Calculated properties

1. bare tetragonal W2N(001), of the β-Mo2N type, aniline adsorbed, lateral cell area: 1.46 nm²: r2SCAN+rVV10 (remark: the slab has a lower form) minimum interatomic distance between C of the adsorbed molecule and W of the substrate surface 2.22 Å, adsorption-induced strain of the molecule's most stretched C–C bond 9 %, sum of the Bader net atomic charges over the adsorbed molecule -0.98 e
2. HNEt2 adsorbed on amorphous SiO2 with 4.1 OH per nm², coverage 0.69 per nm², reacted: C4H12N (with H from the surface, unbound): ωB97M-V//r2SCAN+rVV10 (remark: the same calculation in r2SCAN+rVV10 missed its lab check; one small patch, and a learned potential made the glass; the surface is metastable, as it has a lower form; other products may be lower) E<sub>ads</sub> for reactive adsorption from the gas phase (negative if exothermic) -1.25 eV
3. Ba-doped polar orthorhombic Hf<sub>0.5</sub>Zr<sub>0.5</sub>O<sub>2</sub> (Pca2₁) with Ba on 3.12% of cation sites and charge-compensating vacancies on 1.56% of O sites, at zero stress, one Zr<sub>16</sub>Hf<sub>15</sub>BaO<sub>63</sub> SQS realization, spatially uniform switching, roles of polar and spacer layers exchanged: HSE06 on r2SCAN+rVV10 geometries (remark: not checked against measurements) switching barrier E<sub>b</sub> 59.2 meV per formula unit
4. polar orthorhombic (Pca21) HfO2 with Y on 6.25% of the cation sites and compensating vacancies on 1.56% of the O sites, stress-free, one quasi-random Hf30Y2O63 cell, single domain, axis 1 the long one and 3 along the polarization as counted from fluorite: r2SCAN (remark: not checked against measurements) C11 366 GPa, C22 396 GPa, C33 395 GPa, C23 129 GPa, C13 110 GPa, C12 143 GPa
5. Si2N2O (space group Cmc21), Ti on Si's site, charge -1, spin 1/2, about C1 symmetry, nucleus: O with 1 Si at 1.59 Å and 1 Ti at 1.84 Å, 1.84 Å from the atom with the most spin: r2SCAN on HSE06 geometries ¹⁷O C<sub>Q</sub> -2.21 MHz, integrated spin magnetization in the atom's Voronoi volume 0.010 electrons
6. interstitial C at the asymmetric 35.4° grain boundary (1 -4 1)/(-11 -4 5) (Σ27) in bcc Mo, site ranked 57 of 67 from the most stable by a learned potential, 0.79 solute atoms per nm²: RPBE (remark: not checked against measurements) segregation energy, E<sub>seg</sub> = E(segregated) − E(most stable site in bulk Mo) -0.35 eV
7. pristine (010) facet of Pnma NiSi (smallest lattice constant b), surface Ni atom (bonded to 4 Si, and to N of the adsorbate; 0.1 Å above the adsorbate-free surface's top heavy atom) beside intact adsorbed N2O, adsorbed at an areal density of 0.89/nm²: r2SCAN on r2SCAN+rVV10 geometries (remark: the thin slab distorts; the surface is metastable, as it has a lower form; at best metastable, as a reacted form is lower; a bond of the surface opens) Ni Bader charge (ground state) -0.30 e, q<sub>Bader</sub>(Ni) with the core hole (hole charge included) 0.05 e
8. amorphous phase of InGaZnO<sub>4</sub> (3 K/ps quench), Ga atom (bonded to 4 O; 3.48 Å from the defect) at interstitial H (charge +1; as a hydroxyl; nearest metals Zn at 2.3 Å, Ga at 2.4 Å, In at 2.5 Å, In at 2.8 Å and Zn at 3.0 Å): r2SCAN (remark: such values missed their lab check; a learned potential made the glass; includes a lasting rearrangement of the glass) ⁷¹Ga C_Q 7.0 MHz, asymmetry parameter of the nuclear quadrupole interaction 0.30
9. one Al atom on free-standing graphene with a Stone-Wales defect, at the first-order saddle point of the penetration path: r2SCAN+rVV10 atom-to-midplane distance of the sheet 1.17 Å, QTAIM charge of Al 1.95 e, m<sub>Hirshfeld</sub>(Al) 0.01 μ_B, spin moment of the whole cell (N↑ − N↓) 1 μ_B, shortest Al-C distance 1.95 Å, distortion energy of the sheet 8.06 eV
10. clean TiN(100) surface, reaction RuO4 → RuO3* + O* at a full inhibitor layer of benzotriazole (bound by benzotriazole → C6H4N3* + ½ H2; 5.0 per nm²), less one molecule per cell,, lateral cell area: 1.78 nm²: optB88-vdW//r2SCAN+rVV10 (remark: not checked against measurements; the top may be a constrained point on the way into the layer) apparent barrier (transition state vs. separated reactants) 0.24 eV, change in transition-state energy due to the inhibitor (inhibited − uninhibited, most favorable site on each) 6.31 eV
11. Al<sub>3</sub>Pd<sub>2</sub> (space group P-3m1), O<sub>i</sub>: r2SCAN + defect scattering theory (remark: not checked against measurements) orientationally averaged specific residual resistivity (dilute limit) 21.2 μΩ cm per at.%, a-axis residual resistivity per atomic percent in the dilute limit 18.5 μΩ cm per at.%, Δρ<sub>0</sub>,c per at.% in the dilute limit 26.6 μΩ cm per at.%
12. GaN (space group P6<sub>3</sub>mc), I<sub>2</sub> stacking fault on (0001), p = 10×10²⁰ cm⁻³: PBEsol on r2SCAN geometries (remark: not checked against measurements) fault energy per unit area 43.2 mJ/m²
13. a 3-layer stack of InSe in AbbA BaaB AbbA stacking, sites lettered from the bottom, anions in capitals: HSE06 on r2SCAN+rVV10 geometries (remark: not checked against measurements) E<sub>VBM</sub> − E<sub>vac</sub>(top) at 0.13 of the way from Γ to M -6.033 eV, fraction of the VBM state localized on layer 1 from the bottom 26 %, fraction of the VBM state localized on layer 2 from the bottom 48 %, fraction of the VBM state localized on layer 3 from the bottom 26 %, conduction band minimum at Γ relative to the top vacuum level -4.374 eV, proportion of the conduction-band-edge state localised in layer 1 from the bottom 30 %
14. Si(110), with one H on each top Si atom, band of the Si-H stretch of SiH bonded to three Si (one mode per cell) at the reacting site before the step Si-H* + HfCl4 → Si-HfCl3* + HCl, 1.3 nm² cell: rev-vdW-DF2 band position (harmonic approximation) 2071 cm-1
15. defect complex of an oxygen vacancy and an added hydrogen atom near the a-HfO<sub>2</sub>/a-InGaZn<sub>4</sub>O<sub>7</sub> heterointerface, 1.8 Å deep in a-HfO<sub>2</sub>, measured from interface 1: HSE06 (remark: one site in one model; a metastable level; includes a wider rearrangement of the stack; this method missed its lab check) defect level (+2/+1) above E<sub>V</sub> of a-InGaZn<sub>4</sub>O<sub>7</sub> 1.22 eV
16. m-HfO<sub>2</sub> (-101) slab in vacuum (P21/c, 8 cation layers), clean film held at -3% biaxial lattice strain: r2SCAN on r2SCAN+rVV10 geometries (remark: not checked against measurements) surface energy σ (mean of both faces, relative to the equally strained crystal) 1.54 J/m², energy relative to the unstrained bulk monoclinic (P21/c) phase 468.6 meV per cation, E<sub>bulk</sub>(parent crystal, same strain) − E<sub>bulk</sub>(monoclinic P21/c, unstrained) 76.1 meV per cation, abs. face-to-face vacuum-level offset 0.00 eV